Calculated properties

CoI2, freestanding sheet, cell parameters taken from FeI2 | r²SCAN | net magnetization: 1.00 μB/atom
monoclinic PtLi3Sn4 (P2/m, no. 10), cell parameters taken from PtCu3Sn4 | GGA-PBEsol | nearest-neighbor distance averaged over all atoms: 2.614 angstrom | average nearest-neighbor distance at the 8-coordinate Li site: 2.674 angstrom
rhombohedral Mg2PCl (R3m, no. 160), +2.4% isotropic strain within the (0001) plane | GGA-PBE | volume: 26.6 Å^3/atom
zinc-blende GeC (F-43m, no. 216) | GGA-PBEsol | volume: 11.9 Å^3/atom
cubic CoCr2O4 (F-43m, no. 216), cell parameters taken from CoGa2O4 | GGA-PBE | largest local spin magnetic moment μ_spin: 2.829 Bohr magnetons
orthorhombic Hf2ZrTiO8 (C222, no. 21) | GGA-PBE | calculated Eg: 3.03 eV
In2GaAlP4 (P3m1) | MS2 (remark: doubtful: it includes the strain energy of another functional's geometry) | ΔEf: -0.36 eV atom⁻¹
TaTi3 (Fm-3m) | GGA-PBEsol | net magnetization: 0.00 μB/atom